compound  space group  case  method  remark  result
C3H4LiN7O  P-1  at 300 K  r2SCAN+rVV10  -  phononic part of the thermal conductivity 3.7 W m-1 K-1; kL (no isotope scattering) 3.7 W m-1 K-1; κL at 100 nm grain size 3.0 W m-1 K-1; anharmonic phonon linewidth as a percentage of phonon frequency (weighted by heat capacity) 1.8
ScMnCoSi2  I-4m2  -  r2SCAN with spin–orbit coupling  -  Mn orbital moment for magnetization along the c axis 0.019 μ_B; Co orbital moment for magnetization along the c axis 0.019 μ_B; orbital moment of Mn for a-axis magnetisation 0.021 μ_B
3C-SiC–Sc0.9Si0.1O1.55 interface  -  -  r²SCAN  a learned potential made the glass; this method failed its lab check  dielectric layer mass density 3.573 g/cm3; ε∞ of the gate dielectric 3.965
Mg2NiIrAs2  Ibam  193Ir Mössbauer spectrum  r²SCAN  -  quadrupole splitting ΔEQ of Ir -0.88 mm/s; main component Vzz of the EFG tensor at Ir -5.68 ×10²¹ V/m²; electric field gradient asymmetry η at the iridium nucleus 0.21
SiNF  Pmn21  -  r2SCAN and r2SCAN+rVV10  signs depend on the cell's orientation  electro-optic coefficient r33 -0.54 pm/V
Eu3Au2  R-3  Au-197 Moessbauer spectrometry  r²SCAN  -  quadrupole splitting ΔEQ of Au -1.32 mm/s; main component Vzz of the EFG tensor at Au -11.4 ×10²¹ V/m²; electric field gradient asymmetry η at the gold nucleus 0.73
Sr2CuGa3Al4  P-4m2  -  r²SCAN  -  shear modulus of elasticity 28.7 GPa; AU 0.51
Ta2Nb5Au  I4/mmm  -  r²SCAN  -  main component Vzz of the EFG tensor at Au -0.43 ×10²¹ V/m²; electric field gradient asymmetry η at the gold nucleus 0.00
MnOsSb2O6  P21/c  -  r2SCAN+U  -  main component Vzz of the EFG tensor at Os -15.7 ×10²¹ V/m²; electric field gradient asymmetry η at the osmium nucleus 0.92
Na5IrO6  C2/m  -  r²SCAN  -  spin wave stiffness D 135 meV Å²; exchange stiffness 0.76 pJ/m
Rb2HgBrCl3  Immm  -  r2SCAN+rVV10  -  magnitude of CQ(Hg) 82.2 MHz; maximum mercury nuclear quadrupole resonance (NQR) frequency 41.3 MHz
phosphorene/PbBi2Te4 bilayer  -  -  r2SCAN+rVV10  -  interface dipole Δ 0.052 eV
Cu2MgSnTe4  I-4  -  GW (G0W0 from HSE06)  -  computed Eg^dir 1.04 eV; bandgap calculated with spin–orbit coupling (SOC) 0.84 eV; computed minimum direct band gap with spin-orbit coupling 0.87 eV
Zr3V2Ge3  P63/mcm  -  r²SCAN  The state that began with all its spins parallel has lost its moments, and lies 117 meV per spin above this order in r2SCAN, which is far less than parallel spins do in the model. So its spins don't follow the model, and none of these values can be relied on  minimum spin-wave velocity 130 km/s
NiPd9Cu2  P4/mmm  -  r²SCAN  -  mean Bader charge on nickel atoms 0.44 e; mean Bader charge on palladium atoms -0.12 e; mean Bader charge on copper atoms 0.31 e
Ca2OsIO6  C2/m  Os-189 Moessbauer spectrometry  r²SCAN  -  Os Mössbauer quadrupole coupling constant e²qQ -23.05 mm/s; main component Vzz of the EFG tensor at Os -32.4 ×10²¹ V/m²; electric field gradient asymmetry η at the osmium nucleus 0.21
RbAu(IO3)4  C2  -  r²SCAN  -  main component Vzz of the EFG tensor at Au 13.4 ×10²¹ V/m²; electric field gradient asymmetry η at the gold nucleus 0.18
BaAl2O(BO3)2  R32  holes  HSE06 with spin–orbit coupling  The holes are so heavy that they may hop rather than move in bands, which the calculation assumes  peak relaxation-time-normalized power factor at room temperature 16 ×10¹⁰ W/(m K² s); peak relaxation-time-normalized power factor at 600 K 16 ×10¹⁰ W/(m K² s); peak relaxation-time-normalized power factor at 900 K 16 ×10¹⁰ W/(m K² s)
Pu2N2Se  P-3m1  -  r²SCAN  -  mean Bader charge on plutonium atoms 2.01 e; mean Bader charge on nitrogen atoms -1.47 e; mean Bader charge on selenium atoms -1.08 e
ZnV2O6 (zinc metavanadate)  Pbcn  Al replacing Zn, in the growth that favours it most  r2SCAN with HSE06 band edges  further charges may be stable  formation energy with the Fermi level at midgap -0.26 eV
La5Pd2Au2  Cmce  -  r²SCAN  -  main component Vzz of the EFG tensor at Au -19.1 ×10²¹ V/m²; electric field gradient asymmetry η at the gold nucleus 0.66
CaRh2IrGa4  R-3m  Ir-193 Moessbauer spectrometry  r²SCAN  -  quadrupole splitting ΔEQ of Ir -0.36 mm/s; main component Vzz of the EFG tensor at Ir -2.34 ×10²¹ V/m²; electric field gradient asymmetry η at the iridium nucleus 0.00
Tl2CrCl3F  Cmmm  -  r2SCAN+U+rVV10  -  electron effective mass along [001] 0.29 m0; electron effective mass along a 0.39 m0; electron effective mass me* along the b direction 0.44 m0
IrPtZn2  P4/mmm  Ir-193 Moessbauer spectrometry  r²SCAN  -  quadrupole splitting ΔEQ of Ir 0.73 mm/s; main component Vzz of the EFG tensor at Ir 4.74 ×10²¹ V/m²; electric field gradient asymmetry η at the iridium nucleus 0.00